Calculated properties

With LAK with a full core hole on r²SCAN geometries, we obtain for an O atom (neighbours Ga at 1.88 Å (which has 4 O), Zn at 1.95 Å (4 O), Ga at 1.98 Å (4 O), Zn at 2.26 Å (5 O)) in amorphous InGaZnO4 (melt-quench model no. 5, without defects, 1 eV smearing, energy calibration from the experimental ZnO peak position) (remark: such values missed their lab check; a learned potential made the glass) an oxygen K-edge photoabsorption onset (defined by σ reaching 0.25 Mb) of 532.91 eV, an O K-edge XAS intensity-weighted average energy (IWAE, 528–548 eV) of 538.44 eV, an O K-edge XAS peak position (1st of 2 peaks) of 534.8 eV and an O K-edge photoabsorption peak location (no. 2 of 2) of 536.0 eV.